According to r2SCAN-D4//ωB97X-D3(BJ), the gas-phase ion-pair formation e⁻ + SnMe3(iPr) → SnMe2(iPr)⁺ + CH3⁻ + e⁻ (remark: not checked against measurements) has a reaction threshold energy from thermochemistry at 0 K of 9.09 eV. At the HSE06-D3(BJ)//r2SCAN+rVV10 level, the reaction O-H* + Ru(cymene)(chd) → O-Ru(cymene)(chd·H)* (Ru(cymene)(chd) = (1,3-cyclohexadiene)(p-cymene)ruthenium) at a full inhibitor layer of acetic acid (bound by AcOH + OH* → C2H3O2* + H2O; 3.4 per nm²), less one molecule per cell, on amorphous SiO₂ with 4.1 OH/nm² (1.45 nm² supercell) (remark: not checked against measurements; one patch of a glass that a learned potential made; the slab has a lower form) shows a ΔE_rxn (separated reactants → adsorbed products) of -0.20 eV. At the ωB97M-V/SMD//B3LYP-D4 with no outer waters level, [La(H₂PO₄)(H₂O)₈]²⁺(aq) (tricapped trigonal prismatic, singlet, ligand bound by 1 phosphoryl O, protonated at phosphoryl O ×2; ligand, in any protonation state: phosphate) shows a Wiberg bond order from La to the ligand's phosphoryl O of 0.35, a lowest La–OH2 Wiberg bond index of 0.23 and a largest La–O(water) Wiberg bond index of 0.25. According to scalar-relativistic r2SCAN, the Zn + Lu system (two neutral atoms in free space) (lowest state found, positive when the dipole vector (− to +) points toward Lu) has an electric dipole moment at an internuclear distance of 2.4 Å of 0.59 D, an electric dipole moment at an internuclear distance of 2.6 Å of 0.74 D and an electric dipole moment at an internuclear distance of 2.8 Å of 0.86 D. At the rev-vdW-DF2 level, solid-phase Zr(C₅H₅)₂Cl₂ (P1̄ phase, molecular solid, 4 formula units in each primitive cell) (remark: this method missed its lab check on differences between like compounds; melting and decomposition are ignored; this method overstates metal-organics' vapor pressures, on average over tenfold; this functional's sublimation energies depend on the pseudopotentials) shows a common logarithm of the equilibrium vapor pressure in Pa at 25 °C of -3.4, a common logarithm of the equilibrium vapor pressure in Pa at 100 °C of 0.4, a common logarithm of the equilibrium vapor pressure in Pa at 150 °C of 2.2, a common logarithm of the equilibrium vapor pressure in Pa at 200 °C of 3.6 and a sublimation temperature T_sub at a vapour pressure of 1 mmHg of 421 K. At the dielectric-dependent range-separated hybrid r2SCAN level, an adatom of K on free-standing monolayer 2H-MoTe2 (remark: depends on the cell's size; such values missed their lab check) shows a (+/0) level relative to the valence band maximum of 1.27 eV, a donor ionization energy (+/0) of 0.63 eV and a position of the +1/0 defect transition level relative to E_vac of -4.13 eV. At the r2SCAN+rVV10 level, a C atom (in C2H5O2; bonded to H, 2 O and C) of reacted acetic acid (turned into C2H5O2 (with H from the slab, on Si)) on H–Si(111) (one Si–H bond per top-layer atom) (coverage 0.87 × 10¹⁴ cm⁻²) (remark: other products may be lower) shows a C-H bond distance of 1.10 angstrom, a smallest bond length d(C–O) of 1.41 angstrom, a longest C–O bond length of 1.42 angstrom, a bonded C–C distance of 1.51 angstrom and a vertical position with respect to the top non-H surface atom prior to adsorption of 2.6 angstrom. According to DFT-PBEsol, SrPtIn₂ intermetallic [Cmcm] (r2SCAN cell and atomic positions, with b > c > a) has an a-axis ρ₀λ figure of merit in the constant-mean-free-path approximation of 18.4 ×10⁻¹⁶ Ω m², a ρ₀λ product along b (constant mean free path approximation) of 23.2 ×10⁻¹⁶ Ω m², a ρ₀λ product along c (constant mean free path approximation) of 14.3 ×10⁻¹⁶ Ω m² and a ρ×λ figure of merit (constant mean free path, from the isotropic average of the conductivity tensor) of 17.9 ×10⁻¹⁶ Ω m². According to transition-state theory on rev-vdW-DF2//r2SCAN+rVV10, the reaction Ru(tmm)(CO)3 → Ru(tmm)(CO)2* + CO* (Ru(tmm)(CO)3 = tricarbonyl(trimethylenemethane)ruthenium) at a full inhibitor layer of aniline (bound by aniline → aniline*; 1.8 per nm²) on clean (111) facet of Pt (lateral cell area 1.67 nm², under 10 Pa of gas) (remark: not checked against measurements; from a constrained structure, not a true saddle; the inhibitors move aside, over an unknown barrier; the top may be a constrained point on the way into the layer; with estimated vibrations) has a log10(k/s⁻¹) from the adsorbed state at 250 °C of 5.9. At the ωB97M-V//ωB97X-D3(BJ) level, gaseous Sc(SH)2 (name: bis(sulfanyl)scandium) (remark: not checked against measurements) shows a VIE of 7.16 eV, an adiabatic ionization energy of 6.77 eV, a vertical electron affinity EA_v of 1.36 eV, an adiabatic electron affinity (AEA) of 1.46 eV and a negative-ion vertical detachment energy of 1.47 eV. According to rev-vdW-DF2//r2SCAN+rVV10, InMe3 adsorbed on a free monolayer of MoS2 (coverage 0.72 per nm², intact) (remark: not checked against measurements) has a binding energy to the surface (negative if bound) of -0.52 eV. According to LAK on r2SCAN geometries, a Zn atom (bonded to 4 O; 2.92 Å from the defect) at interstitial H (charge -1; as a hydroxyl; nearest metals Zn at 2.4 Å, Zn at 2.4 Å, Zn at 2.6 Å, Zn at 2.8 Å and Zn at 2.9 Å) in amorphous In-Zn mixed oxide with a molar In-to-Zn ratio of 1:5 (remark: such values missed their lab check; a learned potential made the glass; it may ionize in a larger cell; metals trap two of the electrons, and in HSE06 such forms are almost never as stable as charge +1; includes a lasting rearrangement of the glass) has a zinc-67 quadrupolar coupling C_Q of -28.7 MHz.